Calculated properties

Q: What does PET-OMAD-S (machine-learned potential) give for a neutral Mg-on-Ir antisite in MgIrPtZn (F-43m) (32-atom cell, from the pure elements)?
A: The formation energy is -0.3 eV.

Q: What does PBEsol give for a substitutional aluminum impurity at the silicon site (Al_Si) in Hf2TiSiO8 (I-4m2) (1 out of 4)?
A: The substitution energy is 2.8 eV.

Task: estimate the SCAN+rVV10 result for Ta2RuNiSi2(11-20) (R3m) (10.2 Å thick layer).
Answer: work function 4.4 eV

Q: What does SevenNet-0 (machine-learned potential) give for SnGeSi2O8 (P1)?
A: The shear modulus (Hill average) is 18.68 GPa, the Young's modulus (Hill average) is 43.45 GPa, the highest zone-centre vibration of the computed cell is 1103 cm⁻¹, the energy of mixing from GeSiO4 and SnSiO4 in the Pc structure is -3.042 meV/atom, the Poisson's ratio (Hill average) is 0.163 and the longitudinal speed of sound in a polycrystal is 3.922 km/s.

Task: estimate the N12-SX result for Sr2TeH2(100) (I4/mmm) (12.3 Å thick layer).
Answer: calculated smallest direct gap 0.849 eV

Task: estimate the r²SCAN result for Mg2Cd3S4Te(11-20) (R3m) (8.3 Å thick layer).
Answer: ionization potential 6.0 eV

Q: What does vdW-DF-cx give for neutral antisite palladium on the aluminum sublattice (Pd_Al) in ordered PdIn0.75Al0.25 (R3) (32 atoms per supercell, pure elements as reference) (remark: doubtful: it includes the strain energy of another functional's geometry)?
A: The formation energy is 1.6 eV.

Task: estimate the HSE06 result for a neutral arsenic vacancy (V_As) (site 4 of 4) in Ga7P3As4 (Imm2) (28 atoms/cell).
Answer: calculated widest gap near the Fermi level 0.511 eV and calculated gap between filled and empty levels 0.000 eV

Q: What does PBEsol give for TbNiAl2(001) (Cmcm) (3.4 Å thick layer)?
A: The surface energy is 1.8 J/m2.

Q: What does PBEsol give for nickel tantalate(001) (P42/mnm) (13.5 Å thick layer)?
A: The ionization potential is 6.2 eV.

Task: estimate the r²SCAN result for Fe3Pd5(110) (P4/mmm) (3.8 Å thick layer) (remark: doubtful: it includes the strain energy of another functional's geometry).
Answer: surface energy 1.8 J/m2

Task: estimate the r²SCAN result for a substitutional selenium impurity at the chlorine site (Se_Cl) (4-fold site) in potassium magnesium trichloride (P4/mbm) (1 out of 24).
Answer: net spin moment of the cell 1 μB and largest spin moment on one atom 0.617 μB

Q: What does PBEsol give for ordered Mg0.5Cd0.5Se (P-4m2)?
A: The volume is 27 Å³/atom.

Task: estimate the BEEF-vdW result for Ta substituting for Sn in CaLa2SnO6 (R-3) (1 in 4).
Answer: net spin moment of the cell 0.999 μB and largest spin moment on one atom 0.436 μB

Task: estimate the r²SCAN result for ordered Ba0.5Ca0.5Au (Fm-3m).
Answer: lattice constant a 7.656 Å, density 8.458 g/cm³, mean distance to the nearest neighbour 3.315 Å and shortest distance between two atoms 3.315 Å

Task: estimate the HISS result for ordered Rb0.5Li0.5Br(001) (P4/nmm) (9.6 Å thick layer).
Answer: electron affinity 1.4 eV